{"compound": "Ni2In2Bi", "space_group": "P3m1", "method": "HSE06", "remark": "doubtful: it includes the strain energy of another functional's geometry", "enthalpy of formation [eV atom⁻¹]": -0.08}
{"compound": "2H-WSe2", "space_group": "P63/mmc", "system": "Cu substituting for W, 1 in 8", "method": "LDA", "calculated energy separation between the highest filled and lowest empty states [eV]": 0.000}